Computed values

* InAlO3 (R32): r2SCAN stiffness matrix element C44 88.54 GPa, VRH Poisson's ratio 0.303, longitudinal wave velocity of the polycrystalline aggregate 7.555 km/s, polycrystalline transverse sound velocity 4.018 km/s, Debye temperature from elastic constants 609.7 K
* monoclinic indium aluminum gallium nitride In2AlGaN4 (Pm): PBE crystal density 5.908 g/cc, average distance from each atom to its closest neighbor 1.982 Å, unit cell dimension a 5.414 Å, unit cell dimension b 3.355 Å, unit-cell edge length c 5.917 Å, β (conventional cell) 90.23 deg
* geikielite (magnesium titanate), (11-20) face, film thickness 5.1 Å: PBE surface energy σ 1.08 J m-2
* CdZnTe2 (P3m1): r2SCAN theoretical minimum vertical band gap 1.223 eV
* cubic intermetallic Pt7Cu (Fm-3m): PBE mean density of states in a window of roughly ±0.4 eV centred on EF 1.178 states/eV per atom
* orthorhombic SnSeS (Imma), (110) face, film thickness 8.1 Å: LDA ionization energy 5.98 eV
* CrSb2 (Pnnm), Sn substituting for Sb, 1 in 16: MACE-MPA-0 (machine-learned potential) (remark: not the ground state) energy of substitution 0.37 eV
* NaAgGa2Br8 (Amm2): LDA (remark: doubtful: it includes the strain energy of another functional's geometry) E_form -1.09 eV per atom
* triclinic SnGeSi (P1), Sb_Sn (next to 3 Ge and 1 Si), 1 of 8 replaced: PBEsol theoretical HOMO-LUMO gap 0.000 eV
* orthorhombic AlGa2SbAs2 (Imm2), (100) face, film thickness 8.3 Å: revTPSS theoretical minimum vertical band gap 0.835 eV
* half-Heusler PtTiGe, (110) face, film thickness 6.3 Å: PBE theoretical electronic band gap 0.00 eV
* tetragonal K2CsTeH (P4/mmm): PBEsol highest Γ-point phonon frequency of the simulation cell 890.1 cm-1